DFT results

PuAuAs2 in P4/nmm | r2SCAN | sizes of spin moments (with spin-orbit coupling, Pu) 4.53 μB
PdPaF6 in P-1 | r2SCAN+rVV10 | sizes of spin moments (with spin-orbit coupling, Pd) 0.78 μB | net spin moment (with spin-orbit coupling) 0.99 μB per formula unit
CaFeTeO6 in P-31c | r2SCAN+U | sizes of spin moments (with spin-orbit coupling, Fe) 3.39 μB | net spin moment (with spin-orbit coupling) 4.00 μB per formula unit
UOICl in R3m | r2SCAN+rVV10 | sizes of spin moments (with spin-orbit coupling, U) 1.49 μB | net spin moment (with spin-orbit coupling) 1.88 μB per formula unit